First-principles data

Ce2AlGe6 (C2/m) / DFT (r2SCAN) / formation energy from the elements -0.5 eV per atom
cubic perovskite SrTaO3 (Pm-3m) / DFT (r2SCAN) / formation energy from the elements -3.1 eV per atom
Y3Pt8Ag (R3m) / DFT (r2SCAN) / formation energy from the elements -1.0 eV per atom
LaY2Ag2Al7 (#166) / DFT (r2SCAN) / formation energy from the elements -0.5 eV per atom